DFT results

trigonal Al5Rh(BO3)6 (space group P-3, trigonal), temperature: 300; DFT-HSE06; lattice thermal conductivity in its best direction at 300 K by the Boltzmann equation in HSE06 31.01 W/(m K); mean lattice thermal conductivity with one isotope of each element at 300 K by the Boltzmann equation in HSE06 28.27 W/(m K); share of the heat-carrying phonons' scattering that is by four-phonon collisions at 300 K by the Boltzmann equation in HSE06 2.1 %; free path beyond which half of the heat is carried at 300 K by the Boltzmann equation in HSE06 54.5 nm; lattice thermal conductivity along a at 300 K by the Boltzmann equation in HSE06 31.01 W/(m K); lattice thermal conductivity along b at 300 K by the Boltzmann equation in HSE06 31.01 W/(m K)